Simulation summary

Bi1 Br1 Cd1 S2(010) surface in C2/m (film 6.0 angstroms in thickness) was studied in r2SCAN, where its conduction band minimum below the vacuum level equals 4.6 eV.
Within PBE+D3, orthorhombic ZnSb(100) surface (film 9.4 angstroms in thickness) is found to have a conduction band minimum below the vacuum level of 4.0 eV.
Within LAK, Pb3 Se2 Te1(001) surface in Immm (film 19.8 angstroms in thickness) is found to have a conduction band minimum below the vacuum level of 3.8 eV.
A (110) thin film of Hg1 Te1 (~12 Å thick, outermost Te replaced by S) was studied in PBE, where its conduction band minimum below the vacuum level equals 5.1 eV.
Within revTPSS, ordered CdSe0.5Te0.5(11-20) surface in R3m (film 8.9 angstroms in thickness) is found to have a conduction band minimum below the vacuum level of 4.0 eV.
ordered In0.8Ga0.2As0.4Sb0.6(11-20) surface in R3m (film 4.4 angstroms in thickness) was studied in PBEsol, where its conduction band minimum below the vacuum level equals 3.8 eV.
Sb2 Se5 Sn2(010) surface in Cm (film 5.9 angstroms in thickness) was studied in WC, where its conduction band minimum below the vacuum level equals 3.7 eV.
An isolated sheet of In1 S1 in R3m (2-layer slab) was studied in HSE06@PBE, where its conduction band minimum below the vacuum level equals 4.5 eV.
An isolated sheet of ordered SnS0.5Se1.5 in Pm (2-layer slab) was studied in HSE06@PBE (remark: doubtful), where its conduction band minimum below the vacuum level equals 5.2 eV.
ordered CsBr0.5I0.5(110) surface in P4/mmm (film 9.3 angstroms in thickness) was studied in HSE06@PBE, where its conduction band minimum below the vacuum level equals 1.3 eV.
Al1 Ga2 N3(11-20) surface in P3m1 (film 9.5 angstroms in thickness) was studied in PBEsol, where its conduction band minimum below the vacuum level equals 3.9 eV.
An isolated sheet of Bi1 Sb1 Se1 Te2 in R3m (2-layer slab) was studied in PBE+D3(BJ) (remark: doubtful), where its conduction band minimum below the vacuum level equals 4.4 eV.